Relaxed structures from a DFT study of an ordered monolayer of the carboxylic acid C7H5F9O2 (R-COOH → RCOO* + H*, R = 1H,1H,2H,2H-perfluorohexyl, H* on a surface anion) on bare GaN(10-10)

They can include metastable forms, forms that only their symmetry keeps from distorting, and reference structures, such as a clean host or a free molecule. Many lattices were held, and may come from another functional. Learned potentials proposed many of the starting structures, and made any amorphous part.

A slab (7 C, 9 F, 16 Ga, 5 H, 16 N and 2 O atoms), relaxed in rev-vdW-DF2 with the first 16 atoms held:
55
Lattice="0.3234 6.0632 0 -5.2608 3.0316 0 0 0 36" pbc="T T F"
N -4.797 5.507 1
N -2.005 7.022 1
Ga -3.942 3.932 1.248
Ga -1.15 5.448 1.248
Ga -1.228 2.262 1.797
Ga -3.697 6.809 1.797
N -2.155 3.97 1.881
N -4.624 8.518 1.881
N -0.935 1.723 3.729
N -3.404 6.27 3.729
Ga -0.011 0.02 3.779
Ga -2.48 4.567 3.779
N -3.561 3.231 4.649
N -0.769 4.747 4.649
Ga -5.098 6.062 4.622
Ga -2.306 7.578 4.622
Ga -3.865 3.792 6.516
Ga -1.077 5.313 6.514
N -4.806 5.505 6.496
N -2.003 7.031 6.494
Ga -1.238 2.272 7.437
N -2.157 3.99 7.432
Ga -3.711 6.834 7.393
N -4.648 8.55 7.442
N -3.394 6.256 9.223
Ga -5.207 3.065 9.329
Ga -2.516 4.514 9.299
N -0.941 1.713 9.354
Ga -2.719 1.584 10.145
Ga -5.074 6.095 10.122
N -3.561 3.247 10.241
N -0.764 4.735 10.155
H -0.912 5.03 11.13
O -2.355 6.652 11.911
O -4.5 5.877 11.982
C -3.287 5.92 12.395
H -4.327 3.443 13.114
H -2.015 4.459 13.245
C -2.911 5.028 13.552
C -4.039 4.081 13.966
H -4.927 4.648 14.285
H -2.589 5.672 14.386
F -2.551 2.371 14.692
F -4.728 7.449 14.708
C -3.584 3.202 15.108
C -4.378 8.349 15.695
F -0.219 6.08 15.97
F -3.085 3.971 16.14
F -0.351 2.758 16.629
F -2.932 6.754 16.716
C -4.008 7.553 16.989
C 0.12 3.612 17.567
F -3.993 2.362 17.981
F -0.902 4.36 18.03
F -4.634 5.919 18.589

A slab (7 C, 9 F, 16 Ga, 5 H, 16 N and 2 O atoms), relaxed in rev-vdW-DF2 with the first 16 atoms held:
55
Lattice="5.5842 3.0316 0 -2.4687 4.5474 0 0 0 36" pbc="T T F"
N 0.464 2.475 1
N 3.256 3.991 1
Ga 1.319 0.9 1.248
Ga 4.111 2.416 1.248
Ga -1.228 2.262 1.797
Ga 1.564 3.777 1.797
N -2.155 3.97 1.881
N 0.637 5.486 1.881
N -0.935 1.723 3.729
N 1.857 3.239 3.729
Ga -0.011 0.02 3.779
Ga 2.781 1.536 3.779
Ga 0.163 3.03 4.622
Ga 2.955 4.546 4.622
N -0.769 4.747 4.649
N 2.023 6.263 4.649
Ga 1.391 0.756 6.517
Ga 4.19 2.284 6.512
N 0.45 2.469 6.496
N 3.265 4.002 6.493
Ga 1.555 3.794 7.382
Ga 4.345 5.311 7.445
N 0.634 5.512 7.418
N 3.406 7.025 7.454
N 1.862 3.221 9.216
Ga -2.407 4.578 9.34
Ga 0.27 6.032 9.285
N -0.931 1.714 9.358
Ga 0.146 3.147 10.129
Ga 2.913 4.527 10.131
N -0.762 4.767 10.223
N 2.031 6.239 10.174
H 1.87 6.534 11.147
O 2.914 3.711 11.934
O 0.832 2.772 11.963
C 2.015 2.905 12.4
H -1.164 4.82 13.071
H 0.954 6.158 13.326
C 2.442 2.054 13.571
C 1.412 0.977 13.914
H 0.43 1.435 14.102
H 2.621 2.728 14.425
F 3.845 5.752 14.696
F 0.554 4.081 14.913
C -0.632 4.768 15.15
C -1.678 3.718 15.644
F 5.143 2.801 15.696
F -0.375 5.64 16.185
F 2.886 4.102 16.621
F -0.196 2.428 16.982
C -1.401 3.069 17.039
C 3.116 5.07 17.538
F 1.951 5.691 17.816
F -1.341 4.043 17.992
F 3.579 4.488 18.666

A slab (7 C, 9 F, 16 Ga, 5 H, 16 N and 2 O atoms), relaxed in rev-vdW-DF2 with the first 16 atoms held:
55
Lattice="0.3234 6.0632 0 -5.2608 3.0316 0 0 0 36" pbc="T T F"
N -4.797 5.507 1
N -2.005 7.022 1
Ga -3.942 3.932 1.248
Ga -1.15 5.448 1.248
Ga -1.228 2.262 1.797
Ga -3.697 6.809 1.797
N -2.155 3.97 1.881
N -4.624 8.518 1.881
N -0.935 1.723 3.729
N -3.404 6.27 3.729
Ga -0.011 0.02 3.779
Ga -2.48 4.567 3.779
N -3.561 3.231 4.649
N -0.769 4.747 4.649
Ga -5.098 6.062 4.622
Ga -2.306 7.578 4.622
Ga -3.87 3.798 6.512
Ga -1.074 5.306 6.516
N -4.805 5.512 6.495
N -1.998 7.028 6.495
Ga -1.233 2.275 7.438
N -2.172 3.982 7.43
Ga -3.708 6.836 7.394
N -4.636 8.557 7.441
N -3.395 6.256 9.226
Ga -2.419 4.568 9.295
Ga 0.268 6.038 9.328
N -0.924 1.722 9.355
Ga 0.149 3.152 10.132
Ga -2.341 7.566 10.141
N -3.552 3.215 10.159
N -0.788 4.759 10.231
H -3.719 3.509 11.131
O -4.32 5.651 11.917
O -2.455 6.966 12.007
C -3.203 6.012 12.425
H -1.821 4.643 13.191
H -4.148 3.609 13.455
C -2.678 5.218 13.596
C -3.733 4.296 14.21
H -2.259 5.917 14.336
H -4.575 4.883 14.61
F -2.141 2.643 14.856
F -4.297 7.679 15.038
C -3.16 3.458 15.329
C -4.229 2.532 15.994
F -0.061 0.257 16.317
F -2.606 4.258 16.306
F -5.074 6.034 17.013
F -2.402 7.021 16.951
C -3.465 7.817 17.272
C -4.564 6.906 17.916
F -3.403 2.64 18.234
F -0.311 4.619 18.416
F -4.002 6.2 18.921

A slab (14 C, 18 F, 40 Ga, 10 H, 40 N and 4 O atoms), relaxed in rev-vdW-DF2 with the first 40 atoms held:
126
Lattice="-13.6372 -1.5158 0 -0.3234 -6.0632 0 0 0 36" pbc="T T F"
N -5.444 -6.62 1
N -13.497 -5.104 1
N -2.652 -5.104 1
N -10.705 -3.588 1
N -7.912 -2.072 1
Ga -12.642 -6.679 1.248
Ga -9.85 -5.163 1.248
Ga -7.057 -3.647 1.248
Ga -4.265 -2.131 1.248
Ga -1.473 -0.616 1.248
Ga -4.343 -5.317 1.797
Ga -12.396 -3.802 1.797
Ga -1.551 -3.802 1.797
Ga -9.604 -2.286 1.797
Ga -6.812 -0.77 1.797
N -10.855 -6.64 1.881
N -8.063 -5.125 1.881
N -5.271 -3.609 1.881
N -13.324 -2.093 1.881
N -2.479 -2.093 1.881
N -4.051 -5.856 3.729
N -12.104 -4.341 3.729
N -1.259 -4.341 3.729
N -9.312 -2.825 3.729
N -6.519 -1.309 3.729
Ga -11.179 -6.043 3.779
Ga -0.334 -6.043 3.779
Ga -8.387 -4.527 3.779
Ga -5.595 -3.012 3.779
Ga -2.803 -1.496 3.779
N -12.261 -7.38 4.649
Ga -5.745 -6.065 4.622
N -9.469 -5.864 4.649
Ga -2.953 -4.549 4.622
N -6.677 -4.348 4.649
Ga -11.006 -3.033 4.622
Ga -0.161 -3.033 4.622
N -3.885 -2.832 4.649
Ga -8.214 -1.517 4.622
N -1.093 -1.316 4.649
Ga -12.572 -6.815 6.511
N -5.448 -6.61 6.489
Ga -9.765 -5.316 6.527
N -13.505 -5.102 6.489
N -2.643 -5.097 6.489
Ga -6.986 -3.786 6.527
N -10.705 -3.599 6.488
Ga -4.193 -2.262 6.511
N -7.913 -2.062 6.519
Ga -1.398 -0.755 6.514
Ga -7.135 -6.79 7.427
N -10.876 -6.642 7.432
Ga -4.354 -5.283 7.386
Ga -12.414 -3.78 7.391
Ga -1.556 -3.784 7.426
N -5.281 -3.565 7.434
Ga -9.621 -2.295 7.417
N -13.336 -2.058 7.442
N -2.494 -2.077 7.426
N -8.082 -5.089 7.457
N -4.033 -5.857 9.214
N -12.112 -4.369 9.222
Ga -11.14 -6.053 9.29
N -1.245 -4.338 9.331
Ga -5.643 -3.056 9.321
N -9.326 -2.863 9.343
Ga -2.741 -1.481 9.29
N -6.483 -1.3 9.343
Ga -0.061 -0.025 9.327
Ga -8.344 -4.567 9.416
Ga -8.281 -1.392 9.971
Ga -5.734 -5.932 10.147
Ga -2.987 -4.53 10.106
Ga -11.062 -3.069 10.146
Ga -0.194 -2.915 10.133
N -3.877 -2.827 10.142
N -9.495 -5.87 10.218
N -6.667 -4.33 10.243
N -11.933 -1.349 10.171
N -1.114 -1.299 10.237
H -12.433 -7.119 11.141
H -4.039 -2.547 11.118
O -4.865 -6.441 11.911
O -13.118 -5.027 11.914
O -3.034 -5.078 11.978
O -11.214 -3.772 11.978
C -3.764 -6.038 12.415
C -11.982 -4.701 12.409
H -9.596 -5.634 12.563
F -7.266 -0.928 12.869
F -7.782 -3.508 13.229
F -5.186 -2.832 13.344
H -0.843 -0.38 13.283
H -2.97 -1.784 13.379
F -9.918 -1.982 13.466
H -12.038 -6.467 13.583
C -9.978 -5.689 13.599
C -11.507 -5.504 13.602
C -2.957 -0.713 13.638
C -7.747 -1.291 14.107
C -1.565 -0.303 14.113
C -9.599 -7.032 14.165
H -9.481 -4.91 14.189
C -7.371 -2.795 14.318
H -3.709 -0.581 14.433
H -1.875 -5.329 14.481
H -11.841 -4.986 14.515
C -5.853 -3.12 14.485
F -5.711 -4.445 14.73
F -1.021 -2.53 14.737
F -12.419 -2.588 14.911
F -7.437 -6.592 15.047
C -1.125 -1.234 15.222
F -8.009 -3.264 15.434
F -5.294 -2.439 15.509
F -9.671 -1.086 15.484
C -13.393 -2.382 15.864
F -13.722 -7.112 16.173
F -2.06 -1.264 16.242
F -10.704 -3.659 16.716
F -13.274 -4.504 16.969
C -13.018 -3.174 17.16
C -11.527 -3.061 17.61
F -11.166 -1.768 17.753
F -0.149 -1.201 18.187
F -11.384 -3.687 18.799

A slab (14 C, 18 F, 40 Ga, 10 H, 40 N and 4 O atoms), relaxed in rev-vdW-DF2 with the first 40 atoms held:
126
Lattice="-13.6372 -1.5158 0 -0.3234 -6.0632 0 0 0 36" pbc="T T F"
N -5.444 -6.62 1
N -13.497 -5.104 1
N -2.652 -5.104 1
N -10.705 -3.588 1
N -7.912 -2.072 1
Ga -12.642 -6.679 1.248
Ga -9.85 -5.163 1.248
Ga -7.057 -3.647 1.248
Ga -4.265 -2.131 1.248
Ga -1.473 -0.616 1.248
Ga -4.343 -5.317 1.797
Ga -12.396 -3.802 1.797
Ga -1.551 -3.802 1.797
Ga -9.604 -2.286 1.797
Ga -6.812 -0.77 1.797
N -10.855 -6.64 1.881
N -8.063 -5.125 1.881
N -5.271 -3.609 1.881
N -13.324 -2.093 1.881
N -2.479 -2.093 1.881
N -4.051 -5.856 3.729
N -12.104 -4.341 3.729
N -1.259 -4.341 3.729
N -9.312 -2.825 3.729
N -6.519 -1.309 3.729
Ga -11.179 -6.043 3.779
Ga -0.334 -6.043 3.779
Ga -8.387 -4.527 3.779
Ga -5.595 -3.012 3.779
Ga -2.803 -1.496 3.779
N -12.261 -7.38 4.649
Ga -5.745 -6.065 4.622
N -9.469 -5.864 4.649
Ga -2.953 -4.549 4.622
N -6.677 -4.348 4.649
Ga -11.006 -3.033 4.622
Ga -0.161 -3.033 4.622
N -3.885 -2.832 4.649
Ga -8.214 -1.517 4.622
N -1.093 -1.316 4.649
Ga -12.567 -6.826 6.522
N -5.439 -6.609 6.493
Ga -9.776 -5.291 6.513
N -13.498 -5.108 6.489
N -2.663 -5.106 6.494
Ga -6.974 -3.791 6.516
N -10.713 -3.579 6.514
Ga -4.188 -2.267 6.513
N -7.911 -2.074 6.487
Ga -1.399 -0.755 6.52
Ga -7.142 -6.808 7.389
N -10.856 -6.605 7.441
Ga -4.347 -5.306 7.441
N -8.086 -5.096 7.439
Ga -12.434 -3.786 7.413
Ga -1.567 -3.785 7.404
N -5.271 -3.588 7.432
Ga -9.603 -2.254 7.401
N -13.338 -2.071 7.43
N -2.504 -2.066 7.439
N -1.256 -4.36 9.234
N -6.506 -1.319 9.222
Ga -11.217 -6.079 9.319
Ga -8.31 -4.522 9.324
N -12.125 -4.374 9.331
Ga -5.621 -3.061 9.298
N -9.283 -2.83 9.322
Ga -2.732 -1.486 9.327
N -4.053 -5.866 9.355
Ga -0.011 -0.021 9.355
Ga -11.092 -2.899 9.927
Ga -5.83 -5.983 10.129
Ga -8.176 -1.479 10.131
N -12.262 -7.374 10.19
N -9.464 -5.868 10.173
Ga -2.921 -4.531 10.157
N -6.674 -4.324 10.232
Ga -0.269 -2.971 10.153
N -3.876 -2.849 10.164
N -1.094 -1.304 10.227
H -4.031 -2.544 11.134
H -9.6 -5.605 11.159
O -5.516 -0.854 11.927
O -2.376 -4.79 12.022
O -0.31 -3.816 11.976
O -7.639 -1.704 11.992
H -13.454 -2.54 12.439
C -6.449 -1.553 12.449
C -1.186 -4.599 12.473
F -11.191 -3.869 12.581
H -12.526 -7.379 12.674
C -13.01 -1.863 13.188
F -8.681 -4.937 13.381
H -6.241 -3.384 13.434
H -3.974 -2.204 13.543
C -0.759 -5.413 13.677
C -6.143 -2.318 13.709
C -11.076 -3.383 13.877
F -10.093 -2.432 13.866
H -1.632 -5.925 14.107
C -12.424 -2.708 14.289
C -4.764 -2.02 14.289
F -11.305 -5.697 14.371
H -0.323 -4.738 14.425
H -6.944 -2.115 14.436
H -4.682 -0.967 14.596
C -9.096 -4.918 14.676
F -13.294 -3.721 14.661
C -10.621 -4.585 14.767
F -4.598 -4.235 15.146
F -2.168 -3.111 15.078
F -8.867 -6.138 15.211
F -8.362 -4.01 15.352
F -12.162 -1.979 15.432
C -4.478 -2.896 15.489
C -3.041 -2.679 16.047
F -10.901 -4.334 16.076
F -2.85 -1.332 16.22
F -5.381 -2.661 16.506
F -0.461 -4.182 16.918
F -3.082 -4.697 17.33
C -2.687 -3.391 17.388
F -0.659 -2.134 17.698
C -1.165 -3.385 17.755
F -3.355 -2.77 18.401
F -1.021 -3.858 19.013

A slab (14 C, 18 F, 40 Ga, 10 H, 40 N and 4 O atoms), relaxed in rev-vdW-DF2 with the first 40 atoms held:
126
Lattice="-2.1454 10.6106 0 -8.053 1.5158 0 0 0 36" pbc="T T F"
N -2.328 0.959 1
N -7.589 3.991 1
N -4.797 5.507 1
N -2.005 7.022 1
N -7.266 10.054 1
Ga -6.734 2.416 1.248
Ga -3.942 3.932 1.248
Ga -1.15 5.448 1.248
Ga -6.411 8.479 1.248
Ga -3.619 9.995 1.248
Ga -1.228 2.262 1.797
Ga -6.489 5.293 1.797
Ga -3.697 6.809 1.797
Ga -8.957 9.841 1.797
Ga -6.165 11.357 1.797
N -4.948 2.455 1.881
N -2.155 3.97 1.881
N -7.416 7.002 1.881
N -4.624 8.518 1.881
N -9.885 11.549 1.881
N -0.935 1.723 3.729
N -6.196 4.754 3.729
N -3.404 6.27 3.729
N -8.665 9.302 3.729
N -5.873 10.818 3.729
Ga -0.011 0.02 3.779
Ga -5.272 3.052 3.779
Ga -2.48 4.567 3.779
Ga -7.74 7.599 3.779
Ga -4.948 9.115 3.779
Ga -2.63 1.514 4.622
N -6.354 1.715 4.649
N -3.561 3.231 4.649
Ga -7.89 4.546 4.622
Ga -5.098 6.062 4.622
N -8.822 6.263 4.649
Ga -2.306 7.578 4.622
N -6.03 7.778 4.649
N -3.238 9.294 4.649
Ga -7.567 10.609 4.622
N -2.334 0.969 6.518
Ga -6.657 2.274 6.517
Ga -3.863 3.789 6.521
N -7.59 3.99 6.486
Ga -1.077 5.318 6.511
N -4.786 5.514 6.494
N -2.019 7.027 6.494
Ga -6.33 8.334 6.518
Ga -3.55 9.859 6.518
N -7.263 10.051 6.488
Ga -1.222 2.295 7.41
N -4.96 2.476 7.424
N -2.158 4.008 7.448
Ga -6.491 5.308 7.397
Ga -3.709 6.828 7.438
N -7.436 7.018 7.425
Ga -8.971 9.863 7.393
Ga -6.197 11.371 7.417
N -9.912 11.575 7.435
N -4.633 8.548 7.452
N -6.178 4.743 9.227
N -8.655 9.291 9.227
Ga -7.985 1.539 9.319
N -0.899 1.721 9.33
Ga -5.27 3.01 9.345
Ga -2.516 4.537 9.327
N -3.404 6.267 9.347
Ga -7.672 7.609 9.296
Ga -4.996 9.051 9.34
N -5.889 10.778 9.339
Ga -2.708 1.644 9.922
Ga -5.185 6.138 10.142
Ga -2.281 7.611 10.12
N -6.355 1.732 10.218
N -3.566 3.228 10.184
Ga -7.834 4.579 10.162
N -8.811 6.249 10.177
N -6.049 7.783 10.235
N -3.233 9.287 10.174
Ga -7.666 10.685 10.16
H -8.964 6.536 11.153
H -3.37 9.553 11.158
O -5.152 5.304 11.937
O -1.694 7.223 11.946
O -7.199 4.309 11.995
O -7.749 9.852 12.006
H -3.566 3.342 12.42
C -5.973 4.432 12.371
C -8.598 9.03 12.465
F -1.752 1.769 12.685
H -5.851 2.46 13.059
F -10.101 12.05 13.053
H -6.214 7.949 13.191
C -5.472 3.439 13.39
C -3.948 3.435 13.453
F -4.037 9.709 13.477
H -8.702 7.271 13.64
C -8.288 8.286 13.744
H -3.556 4.374 13.871
F -4.032 1.092 13.99
C -1.892 2.072 14.032
C -2.932 10.265 14.038
C -6.796 8.249 14.08
C -3.409 2.3 14.287
F -1.247 3.249 14.258
H -5.937 3.66 14.364
H -6.441 9.239 14.399
F -4.27 6.914 14.567
H -8.867 8.765 14.553
F -6.873 5.974 14.756
C -1.164 0.933 14.854
F -2.365 9.364 14.871
C -6.536 7.247 15.184
F -8.052 2.943 15.364
F -3.602 2.531 15.635
C -5.054 7.214 15.658
F -1.944 0.529 15.894
F -2.545 5.425 16.018
F -4.736 8.474 16.091
F -7.315 7.51 16.297
F -5.167 4.975 16.527
C -4.682 6.223 16.806
C -3.142 6.065 17.053
F -2.549 7.27 17.212
F -5.241 6.662 17.968
F -2.952 5.334 18.171

A slab (40 Ga and 40 N atoms), relaxed in rev-vdW-DF2 with the first 40 atoms held:
80
Lattice="-13.6372 -1.5158 0 -0.3234 -6.0632 0 0 0 36" pbc="T T F"
N -5.444 -6.62 1
N -13.497 -5.104 1
N -2.652 -5.104 1
N -10.705 -3.588 1
N -7.912 -2.072 1
Ga -12.642 -6.679 1.248
Ga -9.85 -5.163 1.248
Ga -7.057 -3.647 1.248
Ga -4.265 -2.131 1.248
Ga -1.473 -0.616 1.248
Ga -4.343 -5.317 1.797
Ga -12.396 -3.802 1.797
Ga -1.551 -3.802 1.797
Ga -9.604 -2.286 1.797
Ga -6.812 -0.77 1.797
N -10.855 -6.64 1.881
N -8.063 -5.125 1.881
N -5.271 -3.609 1.881
N -13.324 -2.093 1.881
N -2.479 -2.093 1.881
N -4.051 -5.856 3.729
N -12.104 -4.341 3.729
N -1.259 -4.341 3.729
N -9.312 -2.825 3.729
N -6.519 -1.309 3.729
Ga -11.179 -6.043 3.779
Ga -0.334 -6.043 3.779
Ga -8.387 -4.527 3.779
Ga -5.595 -3.012 3.779
Ga -2.803 -1.496 3.779
N -12.261 -7.38 4.649
Ga -5.745 -6.065 4.622
N -9.469 -5.864 4.649
Ga -2.953 -4.549 4.622
N -6.677 -4.348 4.649
Ga -11.006 -3.033 4.622
Ga -0.161 -3.033 4.622
N -3.885 -2.832 4.649
Ga -8.214 -1.517 4.622
N -1.093 -1.316 4.649
Ga -12.562 -6.826 6.528
N -5.443 -6.621 6.495
Ga -9.77 -5.309 6.528
N -13.496 -5.106 6.495
N -2.65 -5.106 6.495
Ga -6.978 -3.793 6.528
N -10.704 -3.59 6.496
Ga -4.186 -2.278 6.528
N -7.912 -2.074 6.495
Ga -1.394 -0.762 6.528
Ga -7.151 -6.805 7.386
N -10.87 -6.613 7.443
Ga -4.358 -5.288 7.385
N -8.078 -5.097 7.442
Ga -12.411 -3.774 7.387
Ga -1.567 -3.774 7.387
N -5.287 -3.581 7.442
Ga -9.619 -2.257 7.387
N -13.339 -2.066 7.442
N -2.494 -2.066 7.442
N -4.036 -5.884 9.293
N -12.088 -4.368 9.295
N -1.245 -4.367 9.297
N -9.298 -2.852 9.295
N -6.505 -1.336 9.296
Ga -11.159 -6.08 9.388
Ga -8.369 -4.563 9.388
Ga -5.577 -3.048 9.387
Ga -13.629 -1.531 9.389
Ga -2.784 -1.534 9.386
Ga -5.821 -5.923 9.959
Ga -3.03 -4.409 9.964
Ga -11.083 -2.893 9.965
Ga -0.236 -2.892 9.961
Ga -8.291 -1.376 9.961
N -12.265 -7.372 10.216
N -9.474 -5.855 10.219
N -6.682 -4.34 10.214
N -3.891 -2.825 10.219
N -1.098 -1.309 10.215

A slab (7 C, 9 F, 24 Ga, 5 H, 24 N and 2 O atoms), relaxed in rev-vdW-DF2 with the first 24 atoms held:
71
Lattice="-8.053 1.5158 0 -0.3234 -6.0632 0 0 0 36" pbc="T T F"
N -2.652 -5.104 1
N -7.912 -2.072 1
N -5.12 -0.557 1
Ga -7.057 -3.647 1.248
Ga -4.265 -2.131 1.248
Ga -1.473 -0.616 1.248
Ga -1.551 -3.802 1.797
Ga -6.812 -0.77 1.797
Ga -4.02 0.746 1.797
N -5.271 -3.609 1.881
N -2.479 -2.093 1.881
N -7.74 0.939 1.881
N -1.259 -4.341 3.729
N -6.519 -1.309 3.729
N -3.727 0.207 3.729
Ga -0.334 -6.043 3.779
Ga -5.595 -3.012 3.779
Ga -2.803 -1.496 3.779
Ga -2.953 -4.549 4.622
N -6.677 -4.348 4.649
N -3.885 -2.832 4.649
Ga -8.214 -1.517 4.622
N -1.093 -1.316 4.649
Ga -5.422 -0.001 4.622
N -2.657 -5.099 6.488
Ga -6.971 -3.796 6.524
Ga -4.193 -2.271 6.524
N -7.911 -2.08 6.487
Ga -1.403 -0.75 6.509
N -5.119 -0.546 6.515
Ga -4.344 -5.275 7.425
Ga -1.567 -3.775 7.39
N -2.488 -2.056 7.433
Ga -6.828 -0.772 7.411
N -7.758 0.943 7.425
N -5.287 -3.572 7.453
N -1.256 -4.357 9.221
Ga -8.344 -4.523 9.281
Ga -2.854 -1.55 9.317
N -6.529 -1.337 9.332
N -3.692 0.206 9.336
Ga -5.551 -3.043 9.41
Ga -5.489 0.132 9.963
Ga -0.214 -3.041 10.129
N -1.089 -1.326 10.148
Ga -2.96 -4.433 10.157
N -6.697 -4.345 10.204
N -3.876 -2.82 10.245
H -1.276 -1.039 11.118
O -2.161 -4.99 11.946
O -0.352 -3.602 11.998
C -1.091 -4.538 12.477
H -6.95 -4.363 12.543
H -7.863 0.457 12.806
F -4.636 0.455 12.968
F -5.989 -1.289 13.171
F -2.7 -1.471 13.285
C -7.322 1.286 13.293
C -0.58 -5.197 13.744
F -4.089 -3.066 13.884
C -5.389 -0.269 13.865
H -1.416 -5.617 14.319
H -8.107 -2.924 14.344
C -3.427 -1.977 14.312
C -6.523 0.665 14.417
C -4.4 -0.894 14.897
F -6.253 -4.443 15.215
F -7.337 -0.097 15.237
F -2.566 -2.355 15.29
F -3.621 0.1 15.421
F -5.102 -1.488 15.904

A slab (7 C, 9 F, 24 Ga, 5 H, 24 N and 2 O atoms), relaxed in rev-vdW-DF2 with the first 24 atoms held:
71
Lattice="8.3763 4.5474 0 -2.4687 4.5474 0 0 0 36" pbc="T T F"
N 0.464 2.475 1
N 3.256 3.991 1
N 6.048 5.507 1
Ga 1.319 0.9 1.248
Ga 4.111 2.416 1.248
Ga 6.903 3.932 1.248
Ga -1.228 2.262 1.797
Ga 1.564 3.777 1.797
Ga 4.356 5.293 1.797
N -2.155 3.97 1.881
N 0.637 5.486 1.881
N 3.429 7.002 1.881
N -0.935 1.723 3.729
N 1.857 3.239 3.729
N 4.649 4.754 3.729
Ga -0.011 0.02 3.779
Ga 2.781 1.536 3.779
Ga 5.573 3.052 3.779
Ga 0.163 3.03 4.622
Ga 2.955 4.546 4.622
N -0.769 4.747 4.649
Ga 5.747 6.062 4.622
N 2.023 6.263 4.649
N 4.815 7.778 4.649
N 0.459 2.477 6.517
Ga 6.982 3.797 6.507
N 3.25 3.987 6.489
Ga -1.067 5.306 6.531
N 6.057 5.512 6.484
Ga 1.71 6.815 6.52
Ga 1.56 3.808 7.426
Ga 4.349 5.313 7.378
Ga 7.128 6.821 7.42
N 3.429 7.028 7.409
N 0.619 5.514 7.452
N 6.197 8.536 7.455
N 4.665 4.74 9.208
N 1.881 3.234 9.335
Ga -2.418 4.557 9.339
N 7.432 6.236 9.347
Ga 3.059 7.546 9.272
Ga 0.343 6.065 9.402
Ga 0.1 3.167 9.991
Ga 2.936 4.681 10.095
N -0.775 4.755 10.236
Ga 5.699 6.023 10.164
N 2.029 6.294 10.202
N 4.823 7.737 10.183
H 4.649 8.053 11.147
O 3.611 4.399 11.929
O 5.765 5.115 11.943
C 4.795 4.377 12.381
H 1.611 6.32 12.516
F 0.883 4.004 13.301
H 3.628 7.559 13.41
C 4.003 2.309 13.48
H 3.012 2.78 13.503
C 5.072 3.406 13.516
F -0.709 5.375 14.023
F -0.77 2.072 14.081
C 0.466 4.76 14.373
H 5.048 3.974 14.463
C 1.56 5.863 14.608
F 2.785 5.217 14.719
F 6.175 7.904 15.139
C -0.996 2.744 15.233
C 0.136 3.788 15.544
F 1.341 6.47 15.827
F 1.265 3.096 15.873
F 7.327 6.397 16.247
F -0.283 4.497 16.631

A slab (7 C, 9 F, 24 Ga, 5 H, 24 N and 2 O atoms), relaxed in rev-vdW-DF2 with the first 24 atoms held:
71
Lattice="-8.053 1.5158 0 -0.3234 -6.0632 0 0 0 36" pbc="T T F"
N -2.652 -5.104 1
N -7.912 -2.072 1
N -5.12 -0.557 1
Ga -7.057 -3.647 1.248
Ga -4.265 -2.131 1.248
Ga -1.473 -0.616 1.248
Ga -1.551 -3.802 1.797
Ga -6.812 -0.77 1.797
Ga -4.02 0.746 1.797
N -5.271 -3.609 1.881
N -2.479 -2.093 1.881
N -7.74 0.939 1.881
N -1.259 -4.341 3.729
N -6.519 -1.309 3.729
N -3.727 0.207 3.729
Ga -0.334 -6.043 3.779
Ga -5.595 -3.012 3.779
Ga -2.803 -1.496 3.779
Ga -2.953 -4.549 4.622
N -6.677 -4.348 4.649
N -3.885 -2.832 4.649
Ga -8.214 -1.517 4.622
N -1.093 -1.316 4.649
Ga -5.422 -0.001 4.622
N -2.648 -5.11 6.484
Ga -6.985 -3.787 6.525
Ga -4.194 -2.265 6.51
N -7.914 -2.064 6.512
Ga -1.388 -0.765 6.525
N -5.126 -0.551 6.487
Ga -4.355 -5.289 7.385
Ga -1.569 -3.802 7.413
N -5.278 -3.57 7.435
N -2.498 -2.088 7.43
Ga -6.818 -0.729 7.416
N -7.757 0.975 7.452
N -3.721 0.189 9.214
N -1.269 -4.366 9.334
Ga -5.641 -3.059 9.321
Ga -2.76 -1.495 9.295
N -6.494 -1.312 9.323
Ga -8.025 1.508 9.408
Ga -0.235 -2.891 9.968
Ga -2.998 -4.571 10.139
Ga -5.441 0.121 10.104
N -6.672 -4.328 10.238
N -3.877 -2.848 10.164
N -1.114 -1.306 10.212
H -4.033 -2.559 11.14
O -4.751 -0.29 11.94
O -3.166 -5.097 12.028
C -3.823 0.337 12.555
F -7.172 -1.823 12.809
F -1.745 -2.909 13.269
F -8.274 -3.649 13.448
F -4.917 -3.002 13.412
H -6.061 0.78 13.829
C -7.76 -2.458 13.869
C -3.933 0.34 14.066
C -0.902 -3.062 14.312
H -3.978 -0.71 14.394
H -3.372 -5.255 14.515
C -5.56 -5.03 14.515
C -5.41 -3.532 14.591
F -0.476 -1.834 14.69
C -6.7 -2.732 14.984
F -1.578 -3.621 15.343
F -6.311 -1.514 15.479
H -5.521 0.698 15.521
F -4.48 -3.211 15.57
F -7.324 -3.414 15.999
